r2SCAN+rVV10 predicts that a neutral vacancy on the potassium sublattice (VK) (8-fold site) in Br6 K4 Mn1 (R$\bar{3}$c) (44-atom simulation cell) has a calculated largest E$_g$ near the Fermi energy of 3.013 eV and a calculated occupied-unoccupied gap of 0.000 eV.
BLYP predicts that Ru substituting for Ge (site 5 of 6) in GeS2 (Pc) (1 in 12) has a calculated largest E$_g$ near the Fermi energy of 0.953 eV and a calculated occupied-unoccupied gap of 0.953 eV. When undoped GeS2 (amorphous, glass) is measured, the optical gap is 3.2 eV (approximate).
DFT-PBEsol gives Ti4InBiN2 (P-6m2) a formation energy of -1.09 eV per atom.
hybrid DFT (HSE06) predicts that a platinum dopant on a gold site (PtAu) in Au1 Cu2 In1 (I$\bar{4}$m2) (1 in every 9 substituted) has a mean density of states in a window of roughly ±0.4 eV centred on E$_F$ of 0.250 states/eV per atom.
hybrid DFT (HSE06) predicts that a (100) film of Bi1 Ca1 Pd1 (approximately 11 Å thick, indexed in the ordered unit cell, with In on the outermost Bi sites) has a calculated band gap of 0.00 eV.
DFT (r2SCAN) gives the Pb5 S1 Te4(010) surface (C2/m) (film 4.5 angstroms in thickness) a surface energy σ of 0.21 J/m^2.
DFT (LDA) predicts that a silicon dopant on an aluminum site (SiAl) (next to 7 Ag and 5 Al) in Ag5 Al7 (P2/m) (1 in every 14 substituted) (remark: doubtful: it includes the strain energy of another functional's geometry) has a ΔE$_{sub}$ of 0.66 eV.
DFT-PBEsol gives Ti4Fe2As3 (Amm2) an average volume per atom of 13.9 A^3/atom.